First-principles data

α-cristobalite SiO2(101) with 4.9 single silanols per nm², band of the torsion of OH bonded to Si (mixed with the C-O stretch of O bonded to Al and C; the lower in wavenumber of 2 such; one mode per cell) at the reacting site after the step O-SiMe3* + AlMe2(OiPr) → O-AlMe(OiPr)* + SiMe4 (earlier: SiMe3(NMe2) binds at O-H and loses NMe2 as HNMe2), 1.6 nm² cell by rev-vdW-DF2 (remark: such values missed their lab check in r2SCAN+rVV10; the product may have lower forms) => harmonic frequency 935 cm^-1